cubic Y2O3 in No. 206, Ge_Y defect, charge +1, on the Y site with 6 O at 2.25 to 2.33 Å
functional: DFT-r2SCAN
remark: such values missed their lab check, which had only other elements
initial-state contribution to the Y 3d XPS binding-energy shift from the pristine crystal, averaged over 2 atoms 3.6 Å from the defect centre: 0.12 eV
yttrium 3d initial-state chemical shift in binding energy, referenced to the perfect lattice and averaged over the 2 atoms in the lower-valued of 2 distinct sets lying 3.7 Å from the centre of the defect: 0.23 eV
initial-state Y 3d core-level binding energy shift relative to the pristine crystal, averaged over 2 atoms at 3.7 Å from the defect center (higher value of 2 inequivalent site types at that distance): 0.37 eV
initial-state contribution to the Y 3d XPS binding-energy shift from the pristine crystal, averaged over 4 atoms 3.8 Å from the defect centre: 0.40 eV
initial-state contribution to the Y 3d XPS binding-energy shift from the pristine crystal, averaged over 2 atoms 4.0 Å from the defect centre: 0.59 eV